DFT results

Zr$_3$Nb$_2$Ge$_3$(0001) surface in P6$_3$/mcm by DFT-r2SCAN → E$_{vac}$ − E$_F$ 3.50 eV